gaseous Fe(CO)3(OH2), name: aquatricarbonyliron by binary-encounter-Bethe (BEB) theory on G0W0 levels//ωB97X-D3(BJ) (remark: not checked against measurements) => peak electron-impact TICS 16.8 Å², electron energy at the ionization cross section maximum 96 eV
gaseous InH2(OH), name: dihydrido(hydroxo)indium by binary-encounter-Bethe (BEB) theory on Hartree-Fock orbitals with an ωB97M-V threshold (remark: this method missed its lab check) => peak electron-impact TICS 6.53 Å²
gaseous BMe(AsH3), name: (arsine)(methyl)boron by binary-encounter-Bethe (BEB) theory on G0W0 levels//ωB97X-D3(BJ) (remark: this method missed its lab check; a ground state's spin is unsure) => peak electron-impact TICS 11.5 Å²
gaseous PtF(acac), name: (acetylacetonato)fluoroplatinum by binary-encounter-Bethe (BEB) theory on Hartree-Fock orbitals with an ωB97M-V threshold (remark: not checked against measurements) => peak electron-impact TICS 19.5 Å², electron energy at the ionization cross section maximum 88 eV
gaseous SnFBr, name: bromofluorotin by binary-encounter-Bethe (BEB) theory on Hartree-Fock orbitals with an ωB97M-V threshold (remark: this method missed its lab check) => peak electron-impact TICS 8.45 Å²
gaseous SiHBrI, name: bromoiodosilyl radical by binary-encounter-Bethe (BEB) theory on Hartree-Fock orbitals with an ωB97M-V threshold (remark: this method missed its lab check) => peak electron-impact TICS 12.7 Å²
gaseous SiF2(NCO), name: difluoro(isocyanato)silicon by binary-encounter-Bethe (BEB) theory on Hartree-Fock orbitals with an ωB97M-V threshold (remark: this method missed its lab check) => peak electron-impact TICS 7.90 Å²
gaseous RhBr(CO)3, name: bromotricarbonylrhodium by binary-encounter-Bethe (BEB) theory on G0W0 levels//ωB97X-D3(BJ) (remark: not checked against measurements) => peak electron-impact TICS 19.0 Å², electron energy at the ionization cross section maximum 80 eV
gaseous TaCl4(dmae), name: tetrachloro(2-dimethylaminoethoxo)tantalum by binary-encounter-Bethe (BEB) theory on G0W0 levels//ωB97X-D3(BJ) (remark: not checked against measurements) => peak electron-impact TICS 33.5 Å², electron energy at the ionization cross section maximum 72 eV
gaseous SeCl4, name: selenium tetrachloride by binary-encounter-Bethe (BEB) theory on Hartree-Fock orbitals with an ωB97M-V threshold (remark: this method missed its lab check) => peak electron-impact TICS 15.5 Å²
gaseous VCl3(SMe), name: trichloro(methanethiolato)vanadium by binary-encounter-Bethe (BEB) theory on G0W0 levels//ωB97X-D3(BJ) (remark: not checked against measurements) => peak electron-impact TICS 20.5 Å², electron energy at the ionization cross section maximum 70 eV
gaseous NbF5(py), name: pentafluoro(pyridine)niobium by binary-encounter-Bethe (BEB) theory on Hartree-Fock orbitals with an ωB97M-V threshold (remark: not checked against measurements) => peak electron-impact TICS 18.0 Å², electron energy at the ionization cross section maximum 102 eV
gaseous MoI3, name: molybdenum triiodide by binary-encounter-Bethe (BEB) theory on G0W0 levels//ωB97X-D3(BJ) (remark: not checked against measurements) => peak electron-impact TICS 22.1 Å², electron energy at the ionization cross section maximum 55 eV
gaseous AlEtCl2, name: dichloro(ethyl)aluminium by binary-encounter-Bethe (BEB) theory on Hartree-Fock orbitals with an ωB97M-V threshold (remark: this method missed its lab check) => peak electron-impact TICS 14.1 Å²
gaseous AlCl(OMe), name: chloro(methoxo)aluminium by binary-encounter-Bethe (BEB) theory on Hartree-Fock orbitals with an ωB97M-V threshold (remark: this method missed its lab check) => peak electron-impact TICS 10.1 Å²
gaseous ZnEt(OEt), name: ethoxo(ethyl)zinc by binary-encounter-Bethe (BEB) theory on Hartree-Fock orbitals with an ωB97M-V threshold (remark: this method missed its lab check) => peak electron-impact TICS 15.2 Å²